Computed values

| crystal | space group | case | theory | remark | binding energy (positive for attraction) [eV] |
|---|---|---|---|---|---|
| Cu | Fm-3m | C-H pair (interstitial C and interstitial H), 108-site supercell, 2.73 Å apart, sharing 2 host neighbours, C beside 6 Cu, H beside 6 Cu | PBEsol on rescaled r2SCAN geometries | not checked against measurements | -0.056 |